Computed values

transition-state theory on ωB97M-V//r2SCAN+rVV10 run on amorphous SiO2 with 4.1 OH per nm², reaction [C2H3O2]* + Ru(acac)2(CO)2 → [C2H3O2]Ru(acac)2(CO)* + CO (Ru(acac)2(CO)2 = bis(acetylacetonato)dicarbonylruthenium) at a full inhibitor layer of acetic acid (bound by AcOH + OH* → C2H3O2* + H2O; 3.4 per nm²), less one molecule per cell,, 1.45 nm² cell, gas at 10 Pa (remark: not checked against measurements; an unconfirmed saddle; one patch of a glass that a learned potential made; the separated products may be too high; the slab has a lower form; with estimated vibrations) finished: base-10 logarithm of the per-site net rate in s⁻¹ at 150 °C, assuming no competing reactions = -17.9, base-10 logarithm of the per-site net rate in s⁻¹ at 250 °C, assuming no competing reactions = -15.2, base-10 logarithm of the per-site net rate in s⁻¹ at 350 °C, assuming no competing reactions = -13.3
transition-state theory on r2SCAN+rVV10 run on borosilicate glass with an atomic ratio B:Si = 4:15 (modeled as Si30B8O72), one Ar atom, diffusion bottleneck of a single cell, in an Si7B1O8 ring, centered 1.94 Å from the closest atom of the guest-free glass, closest contact d(Ar–O) = 2.65 Å (remark: not checked against measurements; the glass is a bond-switching model; may hold only below about 10^5 Pa; uncertain by an order of magnitude or more; a real film may be far more permeable) finished: cell-specific log10 permeability (mol/(m s Pa), dilute gas, T = 25 °C) = -36.7
DFT-r2SCAN run on fluorine at the asymmetric (10 -6 -4 1)/(8 -6 -2 -9) grain boundary with 70° misorientation in hexagonal close-packed ruthenium, most stable arrangement found, 3.97 solute atoms per nm² (remark: not checked against measurements; the solute changed the boundary's structure; a lower structure may exist) finished: segregation energy from its most stable site in bulk Ru, mean per solute atom (negative if bound) = -3.52 eV
B2GP-PLYP-D3(BJ)//ωB97X-D3(BJ) run on gaseous SnH3(SiMe3), name: trihydrido(trimethylsilyl)tin (remark: not checked against measurements) finished: vertical ionization potential = 9.11 eV, adiabatic ionization energy = 8.17 eV
rev-vdW-DF2//r2SCAN+rVV10 run on Cu2O(100) with 5.6 bridging OH per nm² (a model of copper's native oxide), reaction O-H* + MoOCl4 → O-MoOCl3* + HCl, 1.43 nm² cell (remark: not checked against measurements) finished: energy change of reaction from isolated reactants to adsorbed products = -1.50 eV, reaction energy from the separated reactants to the separated products = -1.37 eV, ΔE_des (gaseous product) = 0.13 eV
LAK + defect scattering theory run on TiSi2 (space group Fddd), interstitial N, with a the shortest axis and c the longest (remark: not checked against measurements) finished: direction-averaged residual resistivity per atomic percent in the dilute limit = 13.3 μΩ cm per at.%
RPBE run on single Mo adatom on N-covered Co(0001) (θ_N = 0.25 ML) (remark: the same calculation in r2SCAN+rVV10 missed its lab check on metal adatoms; the added element's arrangement is assumed; one such structure, met by chance) finished: E_ads relative to the isolated atom, incorporated or surface-restructured configuration = -5.243 eV
CCSD(T)//PBE0-D3(BJ) run on the gas-phase reaction B(OMe)3 + H2O → B(OH)(OMe)2 + MeOH (remark: not checked against measurements; the barrier from the reactants' complex may be much higher) finished: enthalpy of activation at 298 K (one step, relative to separated reactants) = 96.6 kJ mol⁻¹